Relaxed structures from a DFT study of interstitial F near the interface of amorphous Al2O3 on amorphous InGaZn4O7

They can include metastable forms and reference structures, such as a clean host or a free molecule. Learned potentials proposed many of the starting structures, and made any amorphous part.

A periodic cell (Al52FGa11In11O155Zn44, net moment 1 μB), relaxed in HSE06:
274
Lattice="11 0 0 0 11 0 0 0 25.5228" pbc="T T T"
Al 3.616 1.362 0.013
Zn 3.556 4.403 0.035
Zn 0.548 1.355 0.176
O 5.507 3.896 0.165
O 8.553 7.766 0.166
Al 10.678 4.596 0.328
Zn 2.221 6.998 0.381
Zn 10.506 7.914 0.428
Zn 5.082 8.645 0.363
Ga 6.639 0.502 0.494
O 6.994 9.734 0.563
In 7.565 5.829 0.665
O 3.197 8.862 0.769
Zn 8.615 2.296 1.412
O 2.987 5.62 1.417
O 6.003 7.207 1.411
O 3.947 1.864 1.675
O 10.428 1.552 1.817
O 6.866 1.363 2.098
O 7.763 3.979 2.052
O 10.857 4.478 2.111
O 0.869 7.598 2.084
In 7.74 8.453 2.099
In 5.71 3.192 2.256
Zn 4.458 6.518 2.368
O 8.649 6.585 2.544
Zn 1.357 5.693 2.566
Zn 2.359 8.907 2.613
Zn 10.719 10.89 2.792
O 9.53 9.354 2.934
Ga 3.047 0.956 3.028
O 1.673 10.688 3.003
Zn 0.331 2.787 3.145
O 4.862 4.867 3.295
Zn 10.479 7.686 3.52
In 8.936 4.814 3.625
O 3.786 7.907 3.604
O 6.949 9.579 3.622
O 4.399 0.006 3.811
Zn 6.306 0.635 3.84
O 2.175 2.444 3.778
O 5.533 2.531 4.352
O 1.953 5.446 4.434
Zn 5.275 8.937 4.416
In 3.435 3.845 4.629
Ga 8.631 9.994 4.583
O 10.202 3.38 4.675
O 10.261 0.143 4.776
Zn 5.753 5.701 4.82
O 0.911 8.356 4.839
O 9.957 6.285 5.005
Zn 2.598 7.296 5.056
Zn 0.974 10.291 5.242
O 7.66 0.409 5.346
O 7.575 4.997 5.267
O 6.346 7.357 5.526
Zn 4.254 0.477 5.693
In 0.382 4.808 5.724
O 8.915 8.607 5.763
Zn 9.409 1.528 5.929
Ga 8.115 6.837 5.885
O 4.644 4.622 6.071
O 2.408 0.215 6.173
In 6.441 3.201 6.178
O 5.059 9.732 6.174
In 10.73 7.904 6.574
O 1.805 3.565 6.657
O 3.243 7.701 6.823
Zn 6.607 10.797 6.894
O 5.356 1.445 7.003
Zn 1.517 1.642 7.012
O 8.183 2.441 7.141
Zn 5.322 8.118 7.197
O 0.551 6.137 7.403
O 0.743 9.463 7.414
Zn 2.794 9.572 7.401
O 10.699 1.449 7.583
O 8.742 6.872 7.701
Zn 4.694 5.109 7.953
O 6.254 4.022 8.189
Zn 2.32 6.756 8.204
O 6.745 9.636 8.424
Zn 9.712 2.836 8.548
Ga 1.975 3.796 8.516
O 5.627 6.745 8.489
Zn 4.233 1.15 8.571
Zn 0.06 10.803 8.616
Zn 7.004 2.353 8.806
Zn 7.318 5.588 8.842
O 2.539 2.073 8.873
Zn 10.247 5.69 8.95
O 3.834 10.261 8.896
O 3.117 5.093 9.075
In 8.29 8.477 9.078
O 0.405 3.995 9.413
O 8.793 4.428 9.365
O 9.515 10.054 9.631
O 2.361 7.684 9.836
O 5.697 1.367 9.907
O 8.591 1.996 10.072
Zn 5.688 10.214 10.092
O 1.161 10.902 10.239
O 10.477 7.063 10.288
O 7.556 7.061 10.381
Zn 5.533 7.261 10.35
Ga 8.58 0.3 10.744
In 2.857 9.548 10.66
In 2.14 1.635 10.97
Ga 8.43 3.616 11.137
Ga 1.119 7.198 11.064
Zn 3.501 5.054 11.16
O 4.776 8.803 11.239
Zn 10.778 9.823 11.323
O 7.196 10.342 11.331
Ga 5.389 2.409 11.386
O 3.691 3.132 11.415
O 6.615 3.809 11.379
Zn 0.385 4.367 11.382
O 3.505 0.25 11.729
Zn 8.977 6.911 11.714
O 4.966 6.094 11.817
O 9.583 4.892 11.871
O 1.22 8.746 12.042
O 9.778 0.26 12.129
O 0.668 2.592 12.094
O 1.732 5.714 12.06
O 9.421 8.581 12.668
Zn 6.431 5.206 12.799
O 8.504 2.524 12.9
Ga 10.196 1.796 13.015
Zn 4.819 7.756 12.983
Zn 7.799 9.624 13.011
O 5.598 1.524 13.092
Al 4.062 0.504 13.349
O 8.001 6.197 13.66
Zn 0.043 8.56 13.709
Zn 9.667 5.28 13.82
O 3.065 7.537 13.9
O 3.042 1.674 14.036
Al 2.065 6.074 13.973
Ga 7.147 2.162 14.116
Zn 1.479 2.781 14.135
Zn 4.309 3.165 14.12
O 6.443 8.473 14.077
O 2.777 4.471 14.3
O 0.344 6.684 14.31
O 0.128 1.29 14.445
O 6.258 3.805 14.359
O 10.691 3.872 14.443
F 5.41 6.055 14.415
O 4.229 10.027 14.358
O 7.245 10.804 14.603
O 1.269 9.659 14.819
Al 7.614 7.398 14.934
Al 2.883 8.935 14.945
Al 5.819 9.858 15.237
Al 0.399 0.029 15.549
O 7.885 1.905 15.831
Al 6.17 4.95 15.791
O 9.059 7.935 15.803
Al 8.175 0.21 16.043
O 9.755 10.468 15.998
O 4.31 3.086 16.102
O 1.979 6.037 16.123
Al 0.329 6.716 16.115
Al 10.769 3.846 16.161
Al 2.937 4.332 16.192
O 1.466 3.264 16.328
O 4.47 5.51 16.305
O 6.969 6.493 16.304
O 5.335 0.222 16.563
O 3.182 8.419 16.607
O 10.157 5.509 16.659
O 6.294 8.95 16.694
O 7.472 4.239 16.877
Al 9.767 8.995 16.971
O 0.972 0.53 17.052
Al 4.801 1.806 17.149
O 0.367 8.231 17.068
O 9.878 2.928 17.281
Al 7.987 2.634 17.508
Al 8.532 5.493 17.535
Al 3.397 6.532 17.464
Al 1.608 2.003 17.589
Al 6.4 7.535 17.831
Al 1.929 8.724 17.845
O 7.737 10.975 17.756
O 3.271 1.552 18.027
O 3.112 4.734 17.978
Al 6.066 10.287 17.976
O 6.162 2.444 18.164
O 4.958 6.674 18.462
O 7.741 6.658 18.633
O 2.345 7.248 18.659
O 9.518 9.449 18.677
O 2.229 10.064 18.89
O 1.095 2.966 18.977
O 8.775 1.921 19.07
Al 10.176 3.119 19.117
O 9.116 4.608 19.084
O 5.991 8.882 19.099
Al 8.935 0.159 19.237
O 5.106 0.194 19.332
Al 3.339 0.366 19.313
Al 2.524 4.198 19.567
Al 5.743 3.128 19.716
O 6.425 4.728 20.05
O 3.955 3.113 20.142
O 1.123 5.328 20.073
Al 5.171 5.97 20.07
Al 10.002 8.524 20.081
Al 8.16 5.658 20.164
O 0.723 8.45 20.206
O 10.675 0.289 20.277
Al 1.99 7 20.362
O 9.361 7.001 20.482
Al 1.171 10.178 20.464
O 3.56 5.584 20.639
Al 5.04 8.661 20.575
O 7.773 10.828 20.568
O 2.445 0.439 20.834
Al 6.127 0.363 20.87
O 10.488 3.072 20.954
O 3.316 8.341 20.99
O 5.94 2.093 21.143
O 5.849 7.178 21.193
Al 0.535 4.404 21.424
Al 10.737 1.468 21.672
O 9.513 9.203 21.657
O 5.293 10.012 21.652
Al 4.311 2.63 21.862
O 2.151 3.807 22.024
O 8.348 5.573 22.027
O 1.83 6.658 22.15
Al 9.03 7.316 22.198
Al 8.416 10.51 22.235
O 0.933 10.114 22.397
O 9.237 1.151 22.537
Al 3.27 5.343 22.507
Al 2.342 0.349 22.618
O 3.972 1.162 22.785
O 4.706 4.089 22.827
Al 2.986 8.075 22.758
O 1.062 1.658 22.928
O 6.837 0.34 22.984
O 10.76 4.852 22.964
O 7.63 7.945 23.011
Al 5.974 7.224 23.081
O 4.212 6.825 23.163
Al 8.935 4.611 23.343
O 10.433 7.515 23.285
O 7.544 3.398 23.401
Al 10.61 9.327 23.389
Al 5.065 10.572 23.38
Al 7.892 1.679 23.546
O 3.259 9.853 23.48
Al 0.814 6.374 23.661
Al 1.637 3.292 23.759
O 8.957 9.963 23.902
Al 6.034 4.232 24.009
O 2.266 5.102 24.083
O 5.747 8.876 24.078
O 6.535 5.89 24.215
O 1.938 7.88 24.223
Al 7.694 8.898 24.549
O 3.007 2.754 24.747
Al 2.114 9.581 24.996
O 5.045 0.418 25.074
O 0.384 3.181 25.086
O 9.064 4.754 25.122
O 0.293 9.544 25.097
O 8.004 1.484 25.266
O 2.167 0.342 25.442
O 0.336 6.163 25.421

A periodic cell (Al52FGa11In11O155Zn44, charge -1), relaxed in HSE06:
274
Lattice="11 0 0 0 11 0 0 0 25.5228" pbc="T T T"
Al 3.61 1.349 0.003
Zn 3.538 4.385 0.034
Zn 0.545 1.342 0.172
O 5.49 3.877 0.172
O 8.553 7.759 0.171
Al 10.672 4.584 0.323
Zn 2.22 6.983 0.377
Zn 10.506 7.904 0.438
Zn 5.078 8.637 0.364
Ga 6.637 0.495 0.492
O 6.998 9.728 0.559
In 7.563 5.825 0.675
O 3.192 8.848 0.766
Zn 8.611 2.29 1.415
O 2.98 5.608 1.418
O 5.996 7.204 1.415
O 3.938 1.858 1.665
O 10.428 1.549 1.815
O 6.86 1.358 2.095
O 7.759 3.97 2.06
O 10.853 4.469 2.108
O 0.863 7.593 2.096
In 7.74 8.45 2.098
In 5.702 3.187 2.258
Zn 4.45 6.512 2.37
O 8.63 6.577 2.544
Zn 1.348 5.69 2.568
Zn 2.358 8.906 2.61
Zn 10.733 10.885 2.789
O 9.532 9.357 2.921
Ga 3.044 0.956 3.026
O 1.678 10.689 2.971
Zn 0.33 2.781 3.145
O 4.855 4.865 3.299
Zn 10.482 7.7 3.545
In 8.936 4.812 3.629
O 3.783 7.909 3.603
O 6.948 9.588 3.609
O 4.395 0.01 3.812
Zn 6.299 0.639 3.844
O 2.175 2.447 3.773
O 5.54 2.534 4.348
O 1.951 5.451 4.435
Zn 5.283 8.929 4.415
In 3.426 3.846 4.646
Ga 8.627 10.008 4.566
O 10.207 3.377 4.679
O 10.259 0.153 4.766
Zn 5.753 5.699 4.821
O 0.902 8.361 4.861
O 9.961 6.274 4.995
Zn 2.591 7.306 5.056
O 7.664 0.42 5.34
O 7.577 5.003 5.27
Zn 0.938 10.289 5.3
O 6.344 7.361 5.517
Zn 4.253 0.467 5.7
In 0.385 4.809 5.73
O 8.925 8.603 5.711
Zn 9.423 1.541 5.927
Ga 8.113 6.849 5.877
O 4.649 4.623 6.073
O 2.406 0.213 6.17
In 6.445 3.2 6.18
O 5.092 9.74 6.163
O 1.828 3.571 6.648
In 10.709 7.904 6.603
O 3.248 7.72 6.815
Zn 6.62 10.817 6.904
O 5.353 1.453 6.994
Zn 1.545 1.647 7.035
O 8.197 2.448 7.136
Zn 5.335 8.148 7.211
O 0.559 6.142 7.397
O 0.717 9.493 7.406
Zn 2.777 9.573 7.41
O 10.717 1.462 7.576
O 8.773 6.927 7.685
Zn 4.711 5.118 7.957
O 6.275 4.04 8.178
Zn 2.333 6.757 8.192
O 6.761 9.646 8.426
Ga 2 3.8 8.519
O 5.644 6.757 8.479
Zn 4.251 1.161 8.586
Zn 9.751 2.857 8.551
Zn 0.083 10.834 8.648
Zn 7.046 2.387 8.81
Zn 7.332 5.611 8.846
O 2.552 2.077 8.876
O 3.847 10.265 8.869
Zn 10.269 5.709 8.97
O 3.127 5.114 9.059
In 8.319 8.512 9.113
O 8.81 4.452 9.34
O 0.419 4.01 9.391
O 9.532 10.101 9.642
O 2.336 7.723 9.798
O 5.74 1.393 9.889
O 8.626 2.031 10.076
Zn 5.702 10.235 10.112
O 10.476 7.11 10.276
Zn 5.546 7.265 10.346
O 1.187 10.939 10.266
O 7.571 7.074 10.373
In 2.874 9.561 10.646
Ga 8.601 0.341 10.763
In 2.183 1.659 11.032
Ga 8.465 3.649 11.137
Ga 1.125 7.229 11.062
Zn 3.492 5.092 11.191
O 4.79 8.806 11.222
O 6.648 3.851 11.346
O 7.222 10.361 11.328
Ga 5.424 2.45 11.361
O 3.727 3.17 11.351
Zn 0.431 4.393 11.376
Zn 10.798 9.879 11.371
O 3.628 0.268 11.631
Zn 8.983 6.949 11.731
O 9.627 4.913 11.846
O 4.981 6.107 11.806
O 1.744 5.746 12.035
O 1.252 8.777 12.033
O 0.667 2.621 12.081
O 9.788 0.328 12.151
O 9.46 8.652 12.623
Zn 6.476 5.227 12.784
O 8.497 2.58 12.913
Ga 10.199 1.873 13.045
Zn 4.84 7.766 12.991
Zn 7.83 9.674 13.031
O 5.636 1.571 13.069
Al 4.119 0.53 13.277
O 8.09 6.265 13.595
Zn 0.049 8.572 13.71
O 3.013 1.703 13.814
Zn 9.738 5.336 13.802
O 3.084 7.578 13.903
Ga 7.142 2.243 14.14
Zn 4.296 3.182 14.084
Al 2.115 6.109 14.102
O 6.477 8.532 14.055
Zn 1.49 2.816 14.166
O 2.776 4.47 14.279
F 5.655 6.214 14.338
O 0.358 6.704 14.315
O 4.253 10.078 14.302
O 6.215 3.862 14.366
O 10.665 3.87 14.44
O 0.134 1.329 14.457
O 7.248 10.826 14.618
O 1.252 9.706 14.768
Al 7.605 7.403 14.905
Al 2.884 9.015 14.909
Al 5.817 9.868 15.234
Al 0.403 0.057 15.547
O 7.867 1.924 15.843
Al 6.076 5.04 15.809
O 9.063 7.988 15.754
O 4.23 2.947 16.038
O 9.765 10.508 16.026
Al 8.172 0.229 16.053
O 1.974 6.04 16.107
Al 0.332 6.719 16.129
Al 10.769 3.863 16.161
Al 3.026 4.314 16.212
O 1.469 3.287 16.324
O 4.445 5.493 16.267
O 7.052 6.502 16.331
O 5.33 0.201 16.565
O 10.134 5.526 16.649
O 3.198 8.617 16.558
O 6.265 8.922 16.69
O 7.411 4.247 16.883
O 1.007 0.551 17.036
Al 9.781 9.006 16.953
O 0.38 8.234 17.068
Al 4.786 1.775 17.152
O 9.864 2.941 17.268
Al 7.967 2.668 17.508
Al 8.481 5.509 17.5
Al 3.495 6.323 17.535
Al 1.622 2.027 17.586
Al 6.404 7.522 17.844
Al 1.99 8.703 17.798
O 7.723 10.94 17.755
O 3.043 4.624 18.048
Al 6.049 10.254 17.961
O 3.269 1.549 18.063
O 6.138 2.426 18.17
O 5.002 6.626 18.516
O 2.419 7.223 18.619
O 7.741 6.655 18.665
O 9.52 9.427 18.675
O 2.204 10.033 18.896
O 8.768 1.896 19.049
O 1.054 2.915 19.005
Al 10.158 3.102 19.104
O 9.089 4.584 19.063
O 5.998 8.864 19.107
Al 8.923 0.134 19.221
O 5.088 0.157 19.324
Al 3.318 0.329 19.308
Al 2.478 4.135 19.611
Al 5.72 3.104 19.72
O 6.426 4.688 20.087
O 1.103 5.324 20.073
Al 5.182 5.931 20.118
Al 10.008 8.485 20.068
O 3.944 3.08 20.192
Al 8.163 5.632 20.159
O 0.728 8.411 20.208
O 10.669 0.269 20.285
Al 2.003 6.979 20.331
O 9.389 6.956 20.493
Al 1.163 10.149 20.455
Al 5.042 8.633 20.575
O 7.771 10.813 20.566
O 3.558 5.565 20.661
Al 6.117 0.328 20.835
O 2.444 0.402 20.841
O 10.448 3.076 20.962
O 3.322 8.319 20.987
O 5.949 2.053 21.143
O 5.851 7.16 21.218
Al 0.488 4.419 21.422
O 9.5 9.172 21.644
Al 10.726 1.465 21.658
O 5.3 9.99 21.652
Al 4.343 2.59 21.881
O 2.101 3.813 22.015
O 8.327 5.561 22.032
O 1.823 6.648 22.145
Al 9.026 7.301 22.195
Al 8.418 10.494 22.227
O 0.933 10.08 22.404
O 9.232 1.138 22.536
Al 3.25 5.327 22.506
Al 2.334 0.322 22.617
O 3.969 1.134 22.802
O 4.694 4.06 22.843
Al 2.977 8.053 22.75
O 1.055 1.637 22.916
O 6.841 0.31 23.009
O 10.734 4.854 22.974
O 7.63 7.924 23.025
Al 5.969 7.208 23.094
O 4.204 6.804 23.176
Al 8.914 4.603 23.349
O 10.424 7.502 23.293
O 7.531 3.38 23.411
Al 10.611 9.307 23.391
Al 5.069 10.552 23.378
Al 7.89 1.66 23.547
O 3.26 9.828 23.479
Al 1.62 3.275 23.743
Al 0.805 6.364 23.659
O 8.965 9.947 23.895
Al 6.023 4.216 24.021
O 2.252 5.085 24.083
O 5.745 8.859 24.083
O 6.529 5.872 24.23
O 1.931 7.863 24.222
Al 7.697 8.89 24.548
O 2.989 2.739 24.741
Al 2.111 9.564 24.989
O 5.041 0.4 25.08
O 0.37 3.167 25.076
O 9.054 4.742 25.13
O 0.292 9.529 25.103
O 8.009 1.474 25.269
O 2.162 0.327 25.424
O 0.332 6.152 25.426

A periodic cell (Al52FGa11In11O155Zn44, charge -1), relaxed in HSE06:
274
Lattice="11 0 0 0 11 0 0 0 25.5228" pbc="T T T"
Al 3.618 1.348 0.02
Zn 3.563 4.399 0.04
Zn 0.555 1.342 0.19
O 5.516 3.896 0.166
O 8.55 7.75 0.158
Al 10.689 4.585 0.333
Zn 2.216 6.997 0.383
Zn 10.505 7.906 0.435
Zn 5.082 8.63 0.364
Ga 6.64 0.498 0.5
O 6.999 9.729 0.555
In 7.566 5.817 0.668
O 3.198 8.852 0.76
Zn 8.605 2.303 1.417
O 2.983 5.62 1.414
O 5.998 7.197 1.414
O 3.945 1.864 1.677
O 10.422 1.565 1.812
O 6.856 1.374 2.094
O 7.757 3.989 2.061
O 10.863 4.48 2.115
O 0.863 7.606 2.081
In 7.736 8.45 2.093
In 5.695 3.203 2.269
Zn 4.442 6.53 2.381
O 8.647 6.589 2.54
Zn 1.355 5.704 2.573
Zn 2.352 8.925 2.602
Zn 10.732 10.893 2.775
O 9.527 9.369 2.889
O 1.676 10.709 2.937
Ga 3.039 0.972 3.042
Zn 0.32 2.79 3.154
O 4.829 4.873 3.3
Zn 10.465 7.706 3.529
In 8.928 4.829 3.639
O 3.775 7.936 3.601
O 6.939 9.611 3.583
O 4.387 0.033 3.836
O 2.168 2.465 3.78
Zn 6.283 0.674 3.854
O 5.553 2.562 4.354
O 1.949 5.486 4.437
Zn 5.277 8.968 4.407
Ga 8.613 10.032 4.535
O 10.242 0.168 4.738
O 10.186 3.385 4.683
In 3.398 3.87 4.681
Zn 5.735 5.708 4.807
O 0.873 8.365 4.85
O 9.963 6.281 4.996
Zn 2.575 7.347 5.058
O 7.664 0.447 5.32
O 7.566 5.043 5.273
Zn 0.895 10.281 5.298
O 6.297 7.382 5.494
Zn 4.231 0.468 5.737
In 0.376 4.836 5.729
O 8.902 8.61 5.658
Zn 9.384 1.571 5.895
Ga 8.065 6.887 5.873
O 2.37 0.205 6.134
O 4.651 4.648 6.087
In 6.426 3.23 6.199
O 5.14 9.779 6.165
O 1.826 3.61 6.609
In 10.668 7.897 6.59
O 3.21 7.798 6.819
Zn 1.498 1.674 6.945
Zn 6.635 10.887 6.913
O 5.33 1.495 7.006
O 8.145 2.437 7.15
Zn 5.265 8.172 7.179
O 0.546 6.162 7.415
O 0.653 9.504 7.392
O 10.673 1.484 7.525
Zn 2.702 9.636 7.458
O 8.744 6.989 7.668
Zn 4.739 5.184 7.971
O 6.297 4.1 8.195
Zn 2.316 6.814 8.205
Zn 9.704 2.857 8.513
Ga 2.054 3.804 8.505
O 5.665 6.842 8.475
O 6.794 9.788 8.476
Zn 4.246 1.226 8.615
Zn 0.007 10.863 8.606
O 2.474 2.022 8.695
Zn 7.374 5.661 8.85
Zn 6.992 2.419 8.861
O 3.813 10.329 8.882
O 3.123 5.182 8.996
Zn 10.355 5.684 9.013
In 8.309 8.577 9.088
O 8.86 4.478 9.313
O 0.49 3.977 9.441
O 9.531 10.127 9.696
O 2.394 7.77 9.832
O 5.701 1.429 9.968
O 8.617 2.045 10.063
Zn 5.762 10.359 10.14
O 1.157 10.93 10.195
O 10.545 7.082 10.317
Zn 5.584 7.401 10.327
O 7.609 7.125 10.358
In 2.882 9.644 10.669
Ga 8.623 0.391 10.846
O 3.599 3.127 10.844
In 2.074 1.679 10.862
Ga 8.466 3.663 11.109
Ga 1.19 7.249 11.087
Zn 3.562 5.091 11.21
O 4.812 8.956 11.224
O 6.661 3.9 11.29
Ga 5.302 2.591 11.404
Zn 0.478 4.393 11.41
Zn 10.807 9.913 11.381
O 7.255 10.391 11.405
Zn 9.02 6.952 11.714
O 3.403 0.354 11.836
O 9.649 4.901 11.843
O 5.026 6.289 11.804
O 1.796 5.755 12.072
O 1.261 8.808 12.055
O 9.884 0.419 12.159
O 0.763 2.643 12.183
O 9.466 8.646 12.655
F 4.612 4.099 12.753
Zn 6.409 5.254 12.787
O 8.476 2.569 12.865
Zn 4.772 7.885 12.939
O 5.603 1.639 13.124
Ga 10.217 1.965 13.138
Zn 7.805 9.577 13.054
Al 4.111 0.529 13.408
O 8.016 6.255 13.575
Zn 0.082 8.553 13.697
Zn 9.643 5.256 13.797
O 3.064 7.514 13.904
Ga 7.146 2.413 14.122
Al 2.05 6.054 14.052
O 6.378 8.33 14.114
Zn 1.592 2.666 14.156
Zn 4.335 3.126 14.339
O 0.276 6.643 14.269
O 4.263 9.973 14.326
O 3.174 1.576 14.38
O 10.488 3.715 14.425
O 2.619 4.392 14.355
O 0.199 1.257 14.469
O 6.418 4.076 14.485
O 7.245 10.64 14.632
O 1.274 9.621 14.862
Al 7.594 7.293 14.966
Al 2.896 8.915 14.95
Al 5.821 9.753 15.254
Al 0.398 10.994 15.583
O 7.826 1.879 15.805
O 9.059 7.819 15.853
Al 8.154 0.178 16.006
O 4.369 5.646 16.042
O 9.739 10.415 15.984
Al 10.753 3.754 16.13
Al 5.954 4.767 16.103
O 1.881 6.068 16.084
Al 0.224 6.703 16.087
Al 2.923 4.449 16.201
O 6.844 6.374 16.248
O 4.633 3.222 16.254
O 1.473 3.256 16.337
O 5.343 0.144 16.579
O 10.136 5.415 16.626
O 3.218 8.438 16.606
O 6.374 8.889 16.712
Al 9.745 8.954 16.98
O 0.916 0.528 17.097
O 7.407 4.16 17.098
O 0.346 8.191 17.091
Al 4.858 1.743 17.174
O 9.852 2.88 17.293
Al 3.509 6.487 17.408
Al 1.618 1.989 17.579
Al 7.973 2.523 17.554
Al 8.592 5.355 17.591
O 7.753 10.991 17.749
Al 6.439 7.44 17.795
Al 1.945 8.654 17.829
O 3.289 1.517 17.981
O 3.075 4.721 17.977
Al 6.097 10.22 17.983
O 6.189 2.296 18.256
O 5.032 6.556 18.443
O 7.798 6.593 18.591
O 2.44 7.209 18.643
O 9.499 9.42 18.685
O 2.215 10.022 18.864
O 1.104 2.919 18.988
O 8.799 1.887 19.121
Al 10.203 3.067 19.135
O 6.007 8.806 19.092
O 9.204 4.584 19.152
O 5.09 0.106 19.334
Al 8.949 0.126 19.251
Al 3.331 0.316 19.274
Al 2.518 4.176 19.526
Al 5.758 3.093 19.744
O 3.962 3.1 20.131
O 6.458 4.688 20.078
O 1.14 5.297 20.083
Al 5.194 5.925 20.08
Al 10.015 8.501 20.081
Al 8.185 5.628 20.175
O 0.737 8.402 20.186
O 10.683 0.244 20.281
Al 2.034 6.958 20.341
Al 1.185 10.136 20.444
O 9.338 6.998 20.487
O 3.578 5.569 20.649
Al 5.057 8.633 20.573
O 7.765 10.796 20.57
O 2.456 0.403 20.812
Al 6.114 0.33 20.857
O 10.522 3.025 20.974
O 3.33 8.325 20.987
O 5.92 2.051 21.164
O 5.86 7.145 21.197
Al 0.563 4.363 21.428
Al 10.75 1.421 21.681
O 9.529 9.188 21.66
O 5.311 9.977 21.664
Al 4.279 2.618 21.861
O 2.182 3.766 22.04
O 8.369 5.553 22.042
O 1.844 6.637 22.143
Al 9.032 7.298 22.204
Al 8.412 10.481 22.238
O 0.948 10.08 22.384
O 9.239 1.121 22.536
Al 3.284 5.327 22.509
Al 2.351 0.318 22.602
O 3.966 1.141 22.783
O 4.718 4.071 22.826
Al 2.991 8.055 22.751
O 1.073 1.622 22.933
O 6.845 0.31 23.006
O 10.783 4.821 22.966
O 7.631 7.941 23.003
Al 5.98 7.208 23.082
O 4.219 6.811 23.168
Al 8.956 4.584 23.349
O 10.441 7.491 23.279
O 7.557 3.376 23.402
Al 10.618 9.304 23.38
Al 5.073 10.554 23.384
Al 7.9 1.655 23.55
O 3.268 9.832 23.476
Al 0.826 6.355 23.656
Al 1.649 3.269 23.767
O 8.968 9.94 23.902
Al 6.045 4.216 24.007
O 2.275 5.088 24.083
O 5.752 8.855 24.084
O 6.547 5.875 24.212
O 1.942 7.864 24.215
Al 7.694 8.888 24.549
O 3.022 2.745 24.752
Al 2.118 9.57 24.987
O 5.046 0.405 25.078
O 0.398 3.168 25.091
O 9.074 4.734 25.128
O 0.299 9.528 25.087
O 8.012 1.473 25.271
O 2.17 0.33 25.431
O 0.339 6.153 25.418
